r2SCAN meta-GGA run on Ta4N5 in I4/m, Re on Ta's site finished: net Bader charge of rhenium = 1.33 e, magnetic moment on the Re atom = 0 μB, relaxation volume ΔV_rel = -1.1 Å^3, shortest rhenium-nitrogen distance = 2.12 Å, shortest rhenium-tantalum distance = 2.72 Å